Computed values

When Bi on Si's site next to interstitial C in diamond cubic Si (space group Fd-3m) (charge +1, Cs symmetry) is calculated with RPBE at r²SCAN's lattice, the average C–Si bond length (2 bonds of the defect C, 64-site supercell, single k-point) is 1.760 Å.